{"formula": "CaGdO₂", "sg": "R3̄m", "xc": "DFT (r2SCAN)", "remark": "not an altermagnet", "degree of spin polarisation of a current flowing in the best direction [%]": 0.00, "max. AM spin splitting [eV]": 0.00, "average altermagnetic spin splitting [eV]": 0.000}
{"formula": "Sr₃Fe₂O₅", "sg": "Immm", "xc": "DFT (r2SCAN)", "remark": "not an altermagnet", "degree of spin polarisation of a current flowing in the best direction [%]": 0.00, "max. AM spin splitting [eV]": 0.00, "average altermagnetic spin splitting [eV]": 0.000}
{"formula": "Mn3Ga2O8", "sg": "C2/m", "xc": "DFT (r2SCAN)", "remark": "not an altermagnet", "degree of spin polarisation of a current flowing in the best direction [%]": 0.00, "max. AM spin splitting [eV]": 0.00, "average altermagnetic spin splitting [eV]": 0.000}
{"formula": "Co3Ni", "sg": "P63/mmc", "xc": "DFT (r2SCAN)", "remark": "not an altermagnet", "degree of spin polarisation of a current flowing in the best direction [%]": 0.00, "max. AM spin splitting [eV]": 0.00, "average altermagnetic spin splitting [eV]": 0.000}
{"formula": "LiVF5", "sg": "C2/c", "xc": "r2SCAN+U", "remark": "not an altermagnet", "degree of spin polarisation of a current flowing in the best direction [%]": 0.00, "max. AM spin splitting [eV]": 0.00, "average altermagnetic spin splitting [eV]": 0.000}
{"formula": "FeS₂Cl₅", "sg": "P1", "xc": "DFT (r2SCAN)", "remark": "not an altermagnet", "degree of spin polarisation of a current flowing in the best direction [%]": 0.00, "max. AM spin splitting [eV]": 0.00, "average altermagnetic spin splitting [eV]": 0.000}
{"formula": "fresnoite-type Cs₂V₃O₈", "xc": "DFT (r2SCAN)", "remark": "not an altermagnet", "degree of spin polarisation of a current flowing in the best direction [%]": 0.00, "max. AM spin splitting [eV]": 0.00, "average altermagnetic spin splitting [eV]": 0.000}
{"formula": "MnGa₄O₈", "sg": "C2/m", "xc": "DFT (r2SCAN)", "remark": "not an altermagnet", "degree of spin polarisation of a current flowing in the best direction [%]": 0.00, "max. AM spin splitting [eV]": 0.00, "average altermagnetic spin splitting [eV]": 0.000}
{"formula": "Gd₂O₂Te", "sg": "I4/mmm", "xc": "DFT (r2SCAN)", "remark": "not an altermagnet", "degree of spin polarisation of a current flowing in the best direction [%]": 0.00, "max. AM spin splitting [eV]": 0.00, "average altermagnetic spin splitting [eV]": 0.000}
{"formula": "antiperovskite Co₃InN", "xc": "DFT (r2SCAN)", "remark": "not an altermagnet", "degree of spin polarisation of a current flowing in the best direction [%]": 0.00, "max. AM spin splitting [eV]": 0.00, "average altermagnetic spin splitting [eV]": 0.000}
{"formula": "Sr2CuTeO6", "sg": "I4/m", "xc": "DFT (r2SCAN)", "remark": "not an altermagnet", "degree of spin polarisation of a current flowing in the best direction [%]": 0.00, "max. AM spin splitting [eV]": 0.00, "average altermagnetic spin splitting [eV]": 0.000}
{"formula": "Ni₄Ir", "sg": "I4/m", "xc": "DFT (r2SCAN)", "remark": "not an altermagnet", "degree of spin polarisation of a current flowing in the best direction [%]": 0.00, "max. AM spin splitting [eV]": 0.00, "average altermagnetic spin splitting [eV]": 0.000}
{"formula": "FeGe", "sg": "C2/m", "xc": "DFT (r2SCAN)", "remark": "not an altermagnet", "degree of spin polarisation of a current flowing in the best direction [%]": 0.00, "max. AM spin splitting [eV]": 0.00, "average altermagnetic spin splitting [eV]": 0.000}